Computed values

HSE06 on r²SCAN geometries run on amorphous oxide with a metal composition of In:Ga:Zn = 5:1:3, In atom (bonded to 5 O; to 6 O without the defect; 2.87 Å from the defect) at interstitial H (charge +1; as a hydroxyl; nearest metals Ga at 2.3 Å, In at 2.5 Å, Ga at 2.8 Å, In at 2.9 Å and Zn at 3.0 Å) (remark: such values missed their lab check, which had only other elements; a learned potential made the glass; includes a lasting rearrangement of the glass) finished: ¹¹⁵In C_Q = 254 MHz
harmonic transition-state theory on optB88-vdW//rev-vdW-DF2 run on reaction Ru(acac)2(CO)2* → Ru(acac)2(CO)* + CO* on Al-terminated RuAl(100) precovered with 22.3 Ru per nm², 1.61 nm² cell, acac: acetylacetonate (remark: the same calculation in rev-vdW-DF2 missed its lab check on clean surfaces' barriers; the program warned about an electronic state; the search may have missed a lower arrangement of the layer; may be too fast, as any rise to the separated fragments isn't counted) finished: log10 of the forward rate constant in s⁻¹ at 200 °C = 1.3, log10 of the forward rate constant in s⁻¹ at 300 °C = 3.5, log10 of the forward rate constant in s⁻¹ at 400 °C = 5.1, log10 of the reactive sticking coefficient at 300 °C = 0.0
RPBE//rev-vdW-DF2 run on I adsorbed on the Si-terminated (112) surface of tetragonal MoSi2 with 14.5 preadsorbed O atoms per nm², 1.24 nm² cell (remark: the same calculation in rev-vdW-DF2 missed its lab check on clean surfaces; the surface itself rearranges; the layer rearranges into a lower form than its reference; the layer has a lower arrangement that the search missed; may include a further rebuilding of the surface) finished: adsorbate binding energy (negative = attractive) = -3.29 eV, change in adsorption energy relative to the clean surface (positive = weaker binding) = -0.97 eV
r²SCAN-D4//ωB97X-D3(BJ) run on gas-phase dissociative ionization e⁻ + BCl(NMe2) → BCl + NMe2⁺ (rearranged) + 2 e⁻ (remark: not checked against measurements) finished: thermodynamic energy threshold E_thr at 0 K = 9.85 eV
harmonic transition-state theory on optB88-vdW//rev-vdW-DF2 run on the reaction Ni(tmeda)Cl2* → Ni(CH3N(CH2)CH2CH2N(CH3)CH3)Cl2* + H* on Ni/Si-terminated NiSi(111) precovered with 3.9 I per nm², 1.54 nm² cell, tmeda: tetramethylethylenediamine (remark: the same calculation in rev-vdW-DF2 missed its lab check on clean surfaces' barriers; the barrier may be too high, as the path starts above the reactants' lowest state; the barrier may be too low, as DFT didn't follow the whole path; may be too fast, as any rise to the separated fragments isn't counted) finished: log10 of the forward rate constant in s⁻¹ at 200 °C = -6.2, log10 of the forward rate constant in s⁻¹ at 300 °C = -2.8, log10 of the forward rate constant in s⁻¹ at 400 °C = -0.4
DFT-LDA run on perovskite SrTiO3:Na,Ta (2 Na_Sr + 2 Ta_Ti per 8 f.u.), one quasi-random cell, stress-free, space group Cm, pseudocubic axes a ≤ b ≤ c (remark: not checked against measurements) finished: a-axis lattice constant = 3.852 Å, unit-cell edge length b = 3.872 Å, unit-cell dimension c = 3.872 Å, cell volume per formula unit = 57.76 Å3, average bond angle at anions shared by neighboring octahedra = 166.5 degrees, largest deviation of α, β or γ from 90° = 0.2 degrees
r²SCAN+rVV10//rev-vdW-DF2 run on atomic Cl adsorbed on Si-terminated IrSi(011) (axes b < a < c) precovered with 7.6 Si per nm², 1.57 nm² cell (remark: the same calculation in rev-vdW-DF2 missed its lab check on clean surfaces; the surface itself rearranges) finished: adsorbate binding energy (negative = attractive) = -3.80 eV, change in adsorption energy relative to the clean surface (positive = weaker binding) = 0.00 eV
r2SCAN meta-GGA run on tausonite (SrTiO3), rhenium atom occupying a titanium lattice site (ReTi) finished: net atomic charge of Re from Bader analysis, defect charge state +3 = 3.12 e, net atomic charge of Re from Bader analysis, defect charge state +2 = 2.87 e, net atomic charge of Re from Bader analysis, defect charge state +1 = 2.60 e, net atomic charge of Re from Bader analysis, defect charge state 0 = 2.36 e, net atomic charge of Re from Bader analysis, defect charge state -3 = 1.92 e
r²SCAN on HSE06 geometries run on HfO2 (space group Pca21, no. 29), scandium atom occupying a hafnium lattice site (ScHf), charge +1, spin 1, about C1 symmetry, nucleus: Hf with 7 O at 2.09 to 2.22 Å, 2.14 Å from the atom with the most spin (remark: a lower, rearranged state exists; the electron may be partly the host's own) finished: net unpaired spin inside the atomic Voronoi polyhedron = -0.014 electrons
r²SCAN+rVV10 + harmonic transition-state theory on rescaled rev-vdW-DF2 geometries and vibrations run on inward N diffusion at Rh(100), the most weakly bound atom of an adsorbed layer of 10.4 N atoms/nm² (6 per cell), with the others left on the surface, from its most stable site on the surface to that up to 2.15 Å deep (remark: not checked against measurements; metastable, as a structure with two adatoms bonded lies lower; a lower route may have been missed) finished: common logarithm of the first-order rate constant (s⁻¹) at 200 °C = 5.4, common logarithm of the first-order rate constant (s⁻¹) at 300 °C = 6.7, common logarithm of the first-order rate constant (s⁻¹) at 400 °C = 7.6
r²SCAN+rVV10 run on short-circuited capacitor of tetragonal P4mm PbTiO3(001) with VN(001) electrodes, 16 cation planes thick, ending in TiO2 below and PbO above, rock-salt VN strained to fit the film, abrupt single-domain model, polarized toward the top interface, planes counted from the interface that the polarization points away from (remark: not checked against measurements; the electrode is strained by up to 5.3%) finished: g(E_F) for cation layer 13 = 0.24 per eV per cation, g(E_F) for cation layer 14 = 0.016 per eV per cation, g(E_F) for cation layer 15 = 0.51 per eV per cation, g(E_F) for cation layer 16 = 0.27 per eV per cation
HSE06 hybrid DFT run on ordered Hf0.5Zr0.5O2 (space group Pc, no. 7), defect pair of a titanium atom occupying a hafnium lattice site and a magnesium atom occupying a hafnium lattice site (TiHf–MgHf), an ordered alloy, in its lowest form at each charge (remark: its two charges lie on unlike sites or axes; not checked against measurements) finished: thermodynamic transition level ε(0/-2) relative to the valence band maximum at a hydrostatic volumetric strain of -1.5% = 1.159 eV, thermodynamic transition level ε(0/-2) relative to the valence band maximum at a hydrostatic volumetric strain of +1.5% = 1.136 eV, ε(0/-2) − E_VBM at -2% biaxial (001) strain = 1.143 eV, ε(0/-2) − E_VBM at +2% biaxial (001) strain = 1.162 eV, Fermi level above E_V at which the stable charge state changes between 0 and -2, at -1% strain under uniaxial stress along [100] = 1.137 eV, Fermi level above E_V at which the stable charge state changes between 0 and -2, at +1% strain under uniaxial stress along [100] = 1.153 eV
PBE0-D3(BJ)/SMD//B3LYP-D4 run on F⁻-induced Si–N bond scission in Si(NH2)2(OH)-NHSiH3 (a cluster representing silicon nitride) in water, 6 further explicit waters, etchant at 1 mol/L, associative path (remark: this method missed its lab check) finished: ΔG(separated reactants → reactant complex) at 25 °C = 5.8 kJ mol⁻¹, Gibbs free energy of the first transition state (Si-F bond formation) relative to the separated reactants at 25 °C = 30.6 kJ mol⁻¹, relative free energy ΔG of the adduct IM1 at 25 °C (separated reactants taken as zero) = 21.6 kJ mol⁻¹, G_rel of the 2nd TS (H transfer, 25 °C, reference: reactants at infinite separation) = 46.4 kJ mol⁻¹, G(INT2, adduct) − G(separated reactants) at 25 °C = 46.1 kJ mol⁻¹, Gibbs free energy change from the separated reactants to the product complex at 25 °C = -19.7 kJ mol⁻¹
r²SCAN with semicore states run on amorphous oxide with a metal composition of In:Ga:Zn = 1:3:2, O atom (bonded to 1 In, 1 Ga and 1 Zn at 1.83 to 2.20 Å), defect-free, quenched sample 8 (remark: such values missed their lab check; a learned potential made the glass) finished: C_Q (e²qQ/h) of ¹⁷O = 4.87 MHz
harmonic transition-state theory on r²SCAN+rVV10//rev-vdW-DF2 run on elementary step AlH(CH3)2* → AlH(CH3)* + CH3* on Al3Sc(111) (Al/Sc termination) precovered with 8.6 Br per nm², 1.16 nm² cell (remark: the same calculation in rev-vdW-DF2 missed its lab check on clean surfaces' barriers; an adsorbed state may be short-lived; no saddle, and the path may rise further) finished: base-10 logarithm of the per-site reverse rate constant in s⁻¹ at 300 °C and unit coverages = 7.7
G0W0@ωB97X-D3(BJ)//ωB97X-D3(BJ) run on gaseous Si(OMe)3(OtBu), name: (tert-butoxy)trimethoxysilane finished: ionization energy of occupied level 19, counted from the highest, degenerate levels grouped = 19.2 eV